Calculated properties

DFT (r2SCAN) run on tausonite (STO), neutral missing titanium atom, titanium chemical potential at its upper limit finished: formation energy without structural relaxation = 17.70 eV, change in total magnetization = 2 μB